First-principles data

compound	space group	functional	average distance from Rb to its 5 nearest neighbors [Å]
Rb3KBr4F4	Amm2	DFT (r2SCAN)	2.825